DFT results

## bixbyite In2O3 (Ia-3), F on O's site next to N on O's site, charge 0, C1 symmetry
HSE06 at r2SCAN's lattice results
mean distance from N to 4 In neighbours (for the defect's N): 2.135 Å
mean distance from F to 3 In neighbours (for the defect's F): 2.271 Å